Crystal  Symmetry  Case  Method  Volume [Å³/atom]
TiSTe  #164  (0001)-plane biaxial strain: -4.5%  r2SCAN+rVV10  21.4